When GaAlIn3BP6 (Cm) is calculated with DFT-HSE06, the E$_{f}$ is -0.29 eV per atom.

When Y3AsS2 (Immm) is calculated with r2SCAN+rVV10, the E$_{f}$ is -2.23 eV per atom.

When MnFe2Al3 (P4/mmm) is calculated with N12 (remark: doubtful: it includes the strain energy of another functional's geometry), the E$_{f}$ is -0.44 eV per atom.

We ran DFT (LDA) on honeycomb Li$_{2}$IrO$_{3}$ (remark: doubtful: it includes the strain energy of another functional's geometry) and found that its E$_{f}$ is -1.76 eV per atom.

We ran vdW-DF-cx on In$_{3}$S$_{4}$ (Fd$\bar{3}$m) (remark: doubtful: it includes the strain energy of another functional's geometry) and found that its E$_{f}$ is -0.60 eV per atom.

When MgBeSi$_{2}$As$_{4}$ (I$\bar{4}$) is calculated with r2SCAN-L, the E$_{f}$ is -0.28 eV per atom.

When CaSn$_{2}$S$_{3}$ (I4/mmm) is calculated with PET-OMAD-S (machine-learned potential), the E$_{f}$ is -1.04 eV per atom.

We ran SevenNet-l3i5 (machine-learned potential) on AcHO$_{2}$ (P2$_{1}$) (remark: doubtful) and found that its E$_{f}$ is -2.53 eV per atom.

We ran DFT-HSE06 on Ag2HgGeO2Te2 (C2) and found that its E$_{f}$ is -0.46 eV per atom.

When a two-dimensional (2D) nanosheet of HfZr$_{2}$S$_{3}$Se$_{3}$ (Cm) (1 monolayer) is calculated with rev-vdW-DF2, the E$_{f}$ is -1.46 eV per atom.

When ordered Ta$_{0.5}$Nb$_{0.5}$NiPt (Pmm2) is calculated with DFT-HSE06 (remark: doubtful: it includes the strain energy of another functional's geometry), the E$_{f}$ is -0.55 eV per atom.

When ordered InP$_{0.2}$As$_{0.8}$ (I4/mmm) is calculated with DFT-r2SCAN, the E$_{f}$ is -0.14 eV per atom.